DFT results

- clean (111) surface of copper, reaction aniline → C6H6N* + H* (by C-H scission), 0.88 nm² cell: optB88-vdW//r2SCAN+rVV10 (remark: not checked against measurements) reaction energy from the separated reactants to the adsorbed products -0.02 eV
- CH2OH* dissociation into CH2* and OH* on W(110): RPBE//rev-vdW-DF2 (remark: not checked against measurements) ΔrE for separately adsorbed species -1.50 eV
- amorphous Si3N4 with surface densities of 4.3 NH2 and 4.3 NH per nm², reaction [C2H3O2]* + RuCpEt(CO)2 → [C2H3O2]Ru(C5H5)Et(CO)* + CO (RuCpEt(CO)2 = dicarbonyl(cyclopentadienyl)(ethyl)ruthenium) at a full inhibitor layer of acetic acid (bound by AcOH + NH2* → C2H3O2* + NH3; 4.3 per nm²), 1.16 nm² cell: r2SCAN+rVV10 (remark: not checked against measurements; its edge-sharing tetrahedra may be unusually reactive; one patch of a glass that a learned potential made; the slab has a lower form) reaction energy from the separated reactants to the adsorbed products 1.13 eV
- the reaction Rh(CH2CHCHCH2)(Cp)* → Rh(Cp)* + CH2CHCHCH2* on Rh(211): r2SCAN+rVV10//rev-vdW-DF2 (remark: this method puts whole depositions too far uphill; the slab's lower magnetic state isn't used) ΔrE for separately adsorbed species -1.50 eV
- amorphous SiO2 surface with an OH density of 4.1 nm⁻², reaction [C11H19O2]* + Hf(NMe2)4 → NMe2* + [C11H19O2]Hf(NMe2)3 (Hf(NMe2)4 = tetrakis(dimethylamido)hafnium) at a full inhibitor layer of 2,2,6,6-tetramethyl-3,5-heptanedione (enol) (bound by Hthd + OH* → C11H19O2* + H2O; 1.4 per nm²), 1.45 nm² cell: ωB97M-V//r2SCAN+rVV10 (remark: not checked against measurements; one patch of a glass that a learned potential made; the reference layer relaxed to a lower form; the slab has a lower form) reaction energy from the separated reactants to the adsorbed products -1.42 eV, ΔE_rxn (separated reactants → separated products) -0.71 eV
- the reaction CH3CH(CH3)C(CH3)CH3* → CH3C(CH3)C(CH3)CH3* + H* on Ru(10-15): RPBE//rev-vdW-DF2 (remark: not checked against measurements) ΔrE for separately adsorbed species -0.62 eV
- otherwise clean Si(001)-2×1, reaction Si2H5* → SiH2* + SiH3* (decomposition of an adsorbed fragment; the group's SiH3 moves to a surface Si atom that is three or more bonds from its site, and its Si atom bonds to a surface Si atom that is two bonds from its site) at the two atoms of one dimer (Si-Si2H5 and Si-H), 2.36 nm² cell: HSE06-D3(BJ)//r2SCAN+rVV10 (remark: not checked against measurements) E_rxn to the product, at the best site located -0.89 eV
- reaction of adsorbed HBr with adsorbed O to form adsorbed OH and adsorbed Br on molybdenum (111): r2SCAN+rVV10//rev-vdW-DF2 (remark: not checked against measurements) ΔrE for separately adsorbed species -2.14 eV
- CH3C(C)CH2_ad → CH3C(C)CH_ad + H_ad on Al-terminated γ-TiAl (110): rev-vdW-DF2 (remark: not checked against measurements) ΔrE for separately adsorbed species -0.42 eV
- dissociation of adsorbed SiBr2Cl into SiBr2* and Cl* on Si-terminated t-MoSi2(112) (tetragonal): r2SCAN+rVV10//rev-vdW-DF2 (remark: not checked against measurements) ΔrE for separately adsorbed species -0.41 eV
- the reaction CHOH* → COH* + H* on Al-terminated Al3Ta(110): rev-vdW-DF2 (remark: not checked against measurements) ΔrE for separately adsorbed species 0.68 eV
- SiHCl* → SiCl* + H* step on the Si-terminated PtSi(011) slab (axes b < a < c): r2SCAN+rVV10//rev-vdW-DF2 (remark: not checked against measurements) ΔrE for separately adsorbed species -0.59 eV
- Ti(CH2)(CH3)* → Ti(CH3)* + CH2* on the Si-terminated TiSi(210) surface (b < c < a): rev-vdW-DF2 (remark: this method puts whole depositions too far uphill) ΔrE for separately adsorbed species 0.45 eV
- CHCHCHCHCCHO* + O* → CCHCHCHCCHO* + OH* on Ir(211): optB88-vdW//rev-vdW-DF2 (remark: not checked against measurements) ΔrE for separately adsorbed species 0.47 eV
- RuI3_ads → RuI2_ads + I_ads step on the Ru/Si-terminated surface of CsCl-type RuSi(110): RPBE//rev-vdW-DF2 (remark: this method puts whole depositions too far uphill) ΔrE for separately adsorbed species -0.19 eV
- otherwise H-covered Si0.75Ge0.25(001)-2×1, reaction Cl* + H* → HCl(g) (recombinative desorption) at the two atoms of one dimer (Si-Cl and Si-H), 2.41 nm² cell: HSE06-D3(BJ)//r2SCAN+rVV10 (remark: not checked against measurements; one random arrangement of the alloy) reaction energy to the separated products 2.98 eV, pre-desorption reaction energy (to adsorbed products) 2.66 eV, desorption energy of the gaseous product 0.32 eV